Simulation summary

formula	system	functional	remark	integrated s spin density within the atom's PAW sphere [electrons]	α minus β p-electron population in the atom's PAW sphere [electrons]
glassy InGaZnO₄	O atom (neighbours Ga at 1.85 Å (which has 3 O), Ga at 1.89 Å (4 O), In at 2.16 Å (5 O); 3.09 Å from the defect) at an O vacancy (charge +1; the missing O was bonded to 1 In, 1 Ga and 2 Zn; nearest metals Ga at 1.9 Å, Zn at 2.2 Å, Zn at 2.3 Å, In at 2.4 Å and Zn at 3.3 Å)	HSE06 on r²SCAN geometries	a learned potential made the glass; it may ionize in a larger cell; this form is never the stable one in HSE06	0.007	0.042